According to DFT (r2SCAN), Cr5VTa2Ti [P-3m1, no. 164] (along: 0 0 1) has an ideal tensile strength of 34.2 GPa and an ε at σ_max in tension of 24 %.